DFT results

| crystal | symmetry | functional | remark | mixing enthalpy with respect to C2/c Nb$_2$Se$_5$ and C2/c V$_2$Se$_5$ [meV atom⁻¹] |
|---|---|---|---|---|
| NbVSe$_5$ | No. 5 | DFT (LDA) | doubtful: it includes the strain energy of another functional's geometry | 0.615 |